Computed values

At the WC level, Fe$_{3}$As in No. 221 shows an average DOS within approximately ±0.2 eV of the Fermi level of 1.453 states/eV per atom, a Fermi velocity averaged over the Fermi surface of 2.070 10⁵ m/s, a spin polarisation in the vicinity of the Fermi level of -25.96 % and a maximum local spin moment of 2.112 Bohr magnetons.